[r2SCAN meta-GGA] SbB2O4F (P3_2, no. 145): shear modulus G = 54.3 GPa, elastic modulus = 132 GPa, transverse contraction ratio = 0.22, volumetric mass density = 4.45 g/cm³, K = 76.5 GPa, elastic anisotropy (universal index) = 0.37
[r²SCAN+rVV10] C7H3Cl2N (C2/m, no. 12): C11 = 21.0 GPa, C12 = 13.7 GPa, C13 = 6.4 GPa, C22 = 25.5 GPa, C23 = 3.0 GPa, C33 = 17.5 GPa
[r2SCAN meta-GGA] Cr3Ni12In (P4/mmm, no. 123): 5p-projected electron count per In site in the occupied bands = 2.5, mean energy of the filled indium 5p states measured from the Fermi level = -4.17 eV
[r2SCAN meta-GGA] Sr3Ga2HfO8 (P-3m1, no. 164): computed energy band gap = 4.21 eV